First-principles data

the gas-phase reaction Ta(NtBu)Et3 → Ta(NtBu)Et2 + Et was studied in CCSD(T)//PBE0-D3(BJ), where its enthalpy of bond dissociation at 298 K equals 309.3 kJ mol⁻¹. Within ωB97M-V//PBE0-D3(BJ), the gas-phase reaction HfEt(NMe2)3 → HfEt(NMe2)2 + NMe2 (remark: not checked against measurements) is found to have an enthalpy of bond dissociation at 298 K of 408.2 kJ mol⁻¹, a Δ_rG (298 K, 1 bar) of 350 kJ mol⁻¹, a Δ_rG (500 K, 1 bar) of 310 kJ mol⁻¹ and a Δ_rG (700 K, 1 bar) of 271 kJ mol⁻¹. Within PBE0-D3(BJ), the gas-phase reaction LaCp2(NiPr2) → LaCp2 + NiPr2 (remark: not checked against measurements) is found to have an enthalpy of bond dissociation at 298 K of 333.8 kJ mol⁻¹ and a reaction entropy at 298 K and 1 bar of 190 J/(mol K). Within ωB97M-V//PBE0-D3(BJ), the gas-phase reaction AlMe2(NiPr2) → AlMe2 + NiPr2 (remark: not checked against measurements) is found to have an enthalpy of bond dissociation at 298 K of 396.9 kJ mol⁻¹, a Δ_rG (298 K, 1 bar) of 339 kJ mol⁻¹, a Δ_rG (500 K, 1 bar) of 299 kJ mol⁻¹ and a Δ_rG (700 K, 1 bar) of 261 kJ mol⁻¹. Within CCSD(T)//PBE0-D3(BJ), the gas-phase reaction YCp3(OMe2) → YCp3 + Me2O (remark: not checked against measurements) is found to have an enthalpy of bond dissociation at 298 K of 54.7 kJ mol⁻¹. the gas-phase reaction CaEt2 → CaEt + Et was studied in ωB97M(2)//PBE0-D3(BJ) (remark: not checked against measurements), where its enthalpy of bond dissociation at 298 K equals 171.9 kJ mol⁻¹. Within ωB97M-V//PBE0-D3(BJ), the gas-phase reaction SeMe(OH) → SeMe + OH (remark: not checked against measurements) is found to have an enthalpy of bond dissociation at 298 K of 263.2 kJ mol⁻¹, a Δ_rG (298 K, 1 bar) of 223 kJ mol⁻¹, a Δ_rG (500 K, 1 bar) of 195 kJ mol⁻¹ and a Δ_rG (700 K, 1 bar) of 168 kJ mol⁻¹. Within ωB97M-V//PBE0-D3(BJ), the gas-phase reaction SnF3Cl → SnF3 + Cl is found to have an enthalpy of bond dissociation at 298 K of 349.0 kJ mol⁻¹, a Δ_rG (298 K, 1 bar) of 309 kJ mol⁻¹, a Δ_rG (500 K, 1 bar) of 281 kJ mol⁻¹ and a Δ_rG (700 K, 1 bar) of 253 kJ mol⁻¹. Within PBE0-D3(BJ), the gas-phase reaction Pd(acnac)2 → Pd(acnac) + acnac (acnac: 4-methylamino-3-penten-2-onato) (remark: not checked against measurements) is found to have an enthalpy of bond dissociation at 298 K of 350.9 kJ mol⁻¹ and a reaction entropy at 298 K and 1 bar of 241 J/(mol K). Within ωB97M-V//PBE0-D3(BJ), the gas-phase reaction AsH → As + H is found to have an enthalpy of bond dissociation at 298 K of 273.7 kJ mol⁻¹, a Δ_rG (298 K, 1 bar) of 250 kJ mol⁻¹, a Δ_rG (500 K, 1 bar) of 233 kJ mol⁻¹ and a Δ_rG (700 K, 1 bar) of 215 kJ mol⁻¹. Within CCSD(T)//PBE0-D3(BJ), the gas-phase reaction ZrCl3(NSi2H6) → ZrCl3 + NSi2H6 (NSi2H6: disilylamido) (remark: not checked against measurements) is found to have an enthalpy of bond dissociation at 298 K of 459.4 kJ mol⁻¹. Within ωB97M(2)//PBE0-D3(BJ), the gas-phase reaction MgI → Mg + I (remark: not checked against measurements) is found to have an enthalpy of bond dissociation at 298 K of 184.8 kJ mol⁻¹. the gas-phase reaction SnH3(NiPr2) → SnH3 + NiPr2 was studied in ωB97M(2)//PBE0-D3(BJ) (remark: not checked against measurements), where its enthalpy of bond dissociation at 298 K equals 252.4 kJ mol⁻¹. the gas-phase reaction FeCpMe(CO)2 → FeMe(CO)2 + Cp was studied in CCSD(T)//PBE0-D3(BJ) (remark: not checked against measurements; a ground state's spin is unsure; a large T1 diagnostic), where its enthalpy of bond dissociation at 298 K equals 440.9 kJ mol⁻¹. Within CCSD(T)//PBE0-D3(BJ), the gas-phase reaction TaCl4(StBu) → TaCl4 + StBu (remark: not checked against measurements) is found to have an enthalpy of bond dissociation at 298 K of 263.7 kJ mol⁻¹. Within r²SCAN-D4//PBE0-D3(BJ), the gas-phase reaction HfCl3(NC4H8) → HfCl3 + NC4H8 (NC4H8: pyrrolidino) (remark: not checked against measurements) is found to have an enthalpy of bond dissociation at 298 K of 374.6 kJ mol⁻¹. Within r²SCAN-D4//PBE0-D3(BJ), the gas-phase reaction MoO2(Me-amd)2 → MoO2(Me-amd) + Me-amd (Me-amd: N,N'-dimethylacetamidinato) (remark: not checked against measurements) is found to have an enthalpy of bond dissociation at 298 K of 274.7 kJ mol⁻¹. the gas-phase reaction LaCp2(SiH3) → LaCp2 + SiH3 was studied in ωB97M(2)//PBE0-D3(BJ) (remark: not checked against measurements), where its enthalpy of bond dissociation at 298 K equals 252.7 kJ mol⁻¹. the gas-phase reaction SeHF → SeH + F was studied in ωB97M-V//PBE0-D3(BJ), where its enthalpy of bond dissociation at 298 K equals 321.2 kJ mol⁻¹, its Δ_rG (298 K, 1 bar) equals 288 kJ mol⁻¹, its Δ_rG (500 K, 1 bar) equals 265 kJ mol⁻¹ and its Δ_rG (700 K, 1 bar) equals 241 kJ mol⁻¹. Within r²SCAN-D4//PBE0-D3(BJ), the gas-phase reaction Si(NMe2)3(OH) → Si(NMe2)2(OH) + NMe2 (remark: not checked against measurements) is found to have an enthalpy of bond dissociation at 298 K of 377.0 kJ mol⁻¹. the gas-phase reaction Zr(OMe)4(CO) → Zr(OMe)4 + CO was studied in ωB97M(2)//PBE0-D3(BJ) (remark: not checked against measurements), where its enthalpy of bond dissociation at 298 K equals 6.6 kJ mol⁻¹. the gas-phase reaction IrCp(CO)(OH2) → IrCp(OH2) + CO was studied in r²SCAN-D4//PBE0-D3(BJ) (remark: not checked against measurements), where its enthalpy of bond dissociation at 298 K equals 301.1 kJ mol⁻¹. Within PBE0-D3(BJ), the gas-phase reaction GeH2(NH2Me) → GeH2 + MeNH2 (remark: not checked against measurements) is found to have an enthalpy of bond dissociation at 298 K of 115.7 kJ mol⁻¹ and a reaction entropy at 298 K and 1 bar of 141 J/(mol K). Within r²SCAN-D4//PBE0-D3(BJ), the gas-phase reaction Si(allyl)(OMe)3 → Si(OMe)3 + allyl (remark: not checked against measurements) is found to have an enthalpy of bond dissociation at 298 K of 297.3 kJ mol⁻¹.